Simulation summary

According to r²SCAN, ScPdPt intermetallic (Cmcm) has a lightness in the CIE L*a*b* color space of 77, a redness (a*) of -2, a b* value of -1 and a C* value in CIELAB color space of 3.

According to r²SCAN, Ba2ZnAl4Ge3 (P-4m2) has a number of electrons in occupied 4s states per Ge atom of 1.4, a germanium 4s band centre (filled states only, Fermi level at zero) of -9.07 eV, a number of electrons in occupied 4p states per Ge atom of 3.2 and a germanium 4p band centre (filled states only, Fermi level at zero) of -3.55 eV.

At the r2SCAN shifted to the HSE06 gap level, US2O9 (#2) shows a refractive index in the long-wavelength limit of 1.68, an optical dielectric constant of 2.83, a refractive index at 589 nm of 1.70, a long-wavelength birefringence of 0.100, a 589 nm birefringence of 0.096 and an Abbe number of 45.

At the r2SCAN+rVV10 level, Ca$_3$Se$_2$S (Immm) shows a mean atoms-in-molecules (AIM) basin volume for Ca of 13.6 Å3, a mean atoms-in-molecules (AIM) basin volume for Se of 37.0 Å3 and a mean atoms-in-molecules (AIM) basin volume for S of 34.0 Å3.